At the r2SCAN+rVV10 level, orthorhombic InGaSeS2 (Cmc2_1, #36) shows a single-layer thickness (outermost atoms, center to center) of 7.38 angstrom, an interlayer distance in the bulk crystal of 9.76 angstrom and a distance of closest approach between atoms of different layers of 3.83 angstrom.
According to r2SCAN+rVV10, trigonal zirconium(IV) telluride (ZrTe2) (P-3m1, #164) has a single-layer thickness (outermost atoms, center to center) of 3.53 angstrom, a single-layer strain on separation from the parent crystal of 0.2 %, an interlayer distance in the bulk crystal of 6.72 angstrom and a distance of closest approach between atoms of different layers of 3.93 angstrom.
According to r2SCAN+rVV10, triclinic Sr(H2SO4)(HSO4)2 (P-1, #2) has a single-layer thickness (outermost atoms, center to center) of 10.76 angstrom, an interlayer distance in the bulk crystal of 9.82 angstrom and a distance of closest approach between atoms of different layers of 1.62 angstrom.
At the r2SCAN+rVV10 level, C8H6N3NaO2 (C2/c) shows a single-layer thickness (outermost atoms, center to center) of 14.07 angstrom, an interlayer distance in the bulk crystal of 14.26 angstrom and a distance of closest approach between atoms of different layers of 2.28 angstrom.
At the r2SCAN+U+rVV10 level, ZnMoF6 (C2/m) shows a single-layer thickness (outermost atoms, center to center) of 2.48 angstrom, an interlayer distance in the bulk crystal of 4.05 angstrom and a distance of closest approach between atoms of different layers of 2.82 angstrom.
According to r2SCAN+rVV10, monoclinic Mn2TaS6 (C2/m, #12) has a single-layer thickness (outermost atoms, center to center) of 3.21 angstrom, a single-layer strain on separation from the parent crystal of 0.0 %, an interlayer distance in the bulk crystal of 5.87 angstrom and a distance of closest approach between atoms of different layers of 3.48 angstrom.
According to r2SCAN+rVV10, triclinic stannous sulfide (SnS) (P-1, #2) has a single-layer thickness (outermost atoms, center to center) of 2.91 angstrom, an interlayer distance in the bulk crystal of 5.75 angstrom and a distance of closest approach between atoms of different layers of 3.46 angstrom.
At the r2SCAN+rVV10 level, orthorhombic tungsten(IV) telluride (WTe2) (Pmn2_1, #31) shows a single-layer thickness (outermost atoms, center to center) of 4.15 angstrom, an interlayer distance in the bulk crystal of 7.19 angstrom and a distance of closest approach between atoms of different layers of 4.06 angstrom.
According to r2SCAN+rVV10, triclinic tellurium(IV) oxide (TeO2) (P-1, #2) has a single-layer thickness (outermost atoms, center to center) of 2.66 angstrom, an interlayer distance in the bulk crystal of 4.64 angstrom and a distance of closest approach between atoms of different layers of 2.83 angstrom.
At the r2SCAN+rVV10 level, monoclinic Zr2VTe6 (C2/m, #12) shows a single-layer thickness (outermost atoms, center to center) of 3.62 angstrom, a single-layer strain on separation from the parent crystal of -0.6 %, an interlayer distance in the bulk crystal of 6.67 angstrom and a distance of closest approach between atoms of different layers of 3.83 angstrom.
According to r2SCAN+rVV10, C7H5KOS (C2/c) has a single-layer thickness (outermost atoms, center to center) of 14.50 angstrom, an interlayer distance in the bulk crystal of 15.25 angstrom and a distance of closest approach between atoms of different layers of 2.26 angstrom.
At the r2SCAN+rVV10 level, Cu2Se (C2/m) shows a single-layer thickness (outermost atoms, center to center) of 3.95 angstrom, an interlayer distance in the bulk crystal of 6.79 angstrom and a distance of closest approach between atoms of different layers of 3.50 angstrom.